Calculated properties

| formula | method | remark | theoretical optical band gap Eg from the Tauc plot [eV] | n at 633 nm |
|---|---|---|---|---|
| amorphous Hf46La23Ti22Si9 oxide | r2SCAN with HSE06's shift | a learned potential made the glass | 4.444 | 2.109 |